With DFT-LDA, we obtain for RuBiO4 in Cmcm a D(E) averaged from about 0.4 eV below to about 0.4 eV above EF of 0.559 states/eV per atom, a spin polarization around the Fermi energy of 1.61 % and a maximum site-projected spin moment of 0.053 Bohr magnetons. With DFT (r2SCAN), we obtain for Al5InGa2P2As6 in Cm a V/N of 23 Å3/atom. With r2SCAN+rVV10, we obtain for the (11-20) surface of Ti3NbC2N2 in R3m (7.6 Å film) a D(E) averaged from about 0.2 eV below to about 0.2 eV above EF of 0.403 states/eV per atom. Calculations on a neutral vacant oxygen site (next to 1 Sc and 1 Ta) in K₃ScTa₂O₉ in P3̄m1, No. 164 (30-atom host supercell) with DFT (r2SCAN) yield a D(E) averaged from about 0.4 eV below to about 0.4 eV above EF of 0.372 states/eV per atom. With hybrid DFT (HSE06), we obtain for a freestanding sheet of HfMo₂O₈ in P3̄m1, No. 164 (1L) a computed E_gap of 4.9 eV. Calculations on the (100) surface of Na5H4F in C2/m (9.7 Å film) with WC yield a computed Eg (direct) of 2.506 eV. With DFT (r2SCAN), we obtain for the (010) surface of CaYO4 in Cm (7.5 Å film) an avg. NN distance rNN of 1.895 Å, a vertical distance between the film's topmost and bottommost nuclei of 7.244 Å and a minimum atomic pair distance r_min of 1.339 Å. Calculations on the FeIr₃Ga₂(101) surface in P4/mmm, No. 123 (film 5.7 angstroms in thickness) with PBEsol+DMFT yield a largest long-lived d-shell local moment in the paramagnetic state of 2.775 Bohr magnetons and a largest unscreened (instantaneous) d-shell local moment of 2.945 Bohr magnetons. Calculations on a neutral Cu vacancy in NbRh2Cu in P4/mmm (32-atom cell) with r2SCAN+SOC yield a D(E) averaged from about 0.4 eV below to about 0.4 eV above EF of 0.279 states/eV per atom. With PET-OMat-S (machine-learned potential), we obtain for Ni4Al in Imma a V/N of 11 Å3/atom. Calculations on CaO₂ in C2/c, No. 15 with hybrid DFT (HSE06) yield a computed widest gap in the density of states around EF of 5.482 eV and a computed energy of the lowest unoccupied state relative to the highest occupied state of 5.482 eV. With DFT (r2SCAN), we obtain for a neutral Pd vacancy (site 1 of 2) in TiFePd4 in Cmmm (36-atom cell, from the pure elements) (remark: doubtful) a defect formation energy of 1.9 eV. With DFT (r2SCAN), we obtain for a neutral lead-on-tellurium antisite defect in PbTe₂ in Pa3̄, No. 205 (24-atom cell, Pb-rich growth conditions) a defect formation energy of 0.5 eV. Calculations on tin substituting for arsenic in Na₃AlAs₂ in Ibam, No. 72 (1/16 substitution) with DFT-LDA yield a cell spin magnetic moment of 1 Bohr magnetons and a maximum site-projected spin moment of 0.396 Bohr magnetons. Calculations on CaGaI₃ in C2/m, No. 12 with DFT (PBEsol) (remark: doubtful) yield an average electron effective mass of 0.43 m_0. Calculations on P substituting for Cu (site 2 of 2) in Cu2ZnGeTe4 in I-4 (1 in 8) with hybrid DFT (HSE06) yield a computed energy of the lowest unoccupied state relative to the highest occupied state of 0.000 eV. With DFT (PBEsol), we obtain for a thin film exposing the (001) face of MnBiSe₂Br (~13 Å thick, outermost Bi replaced by In) a workfunction of 4.8 eV. With SevenNet-0 (machine-learned potential), we obtain for Sr substituting for Ba (site 2 of 2) in 9R-BaRuO3 in R-3m (1 in 6) an energy of substitution of 0.3 eV. Calculations on the Zr₂IrP(001) surface in P2₁/m, No. 11 (film 7.1 angstroms in thickness) with r2SCAN+SOC yield a D(E) averaged from about 0.2 eV below to about 0.2 eV above EF of 0.456 states/eV per atom. Calculations on the InGaAsSb(112̄0) surface in P3m1, No. 156 (film 8.6 angstroms in thickness) with DFT (PBEsol) yield an avg. NN distance rNN of 2.532 Å, a vertical distance between the film's topmost and bottommost nuclei of 7.027 Å and a minimum atomic pair distance r_min of 2.406 Å. With DFT (PBEsol), we obtain for BaSrYTaO₆ in I4̄, No. 82 (remark: doubtful) an orientationally averaged effective hole mass (harmonic average) of 3.533 m_0. With DFT (r2SCAN), we obtain for Pd₃Zn₂O₈ in C2/m, No. 12 a length of lattice vector a of 9.704 Å, a lattice parameter b of 5.926 Å, a c of 5.204 Å, a ρ of 6.539 g/cm3, an avg. NN distance rNN of 1.983 Å and a conventional unit cell angle β of 101.2 deg. Calculations on the Mg₂Sc₂Pt₃(112̄0) surface in R3̄m, No. 166 (film 9.1 angstroms in thickness) with DFT (r2SCAN) yield a D(E) averaged from about 0.2 eV below to about 0.2 eV above EF of 0.527 states/eV per atom. With hybrid DFT (HSE06), we obtain for WMo₂CrN₄ in P3m1, No. 156 a D(E) averaged from about 0.4 eV below to about 0.4 eV above EF of 0.314 states/eV per atom.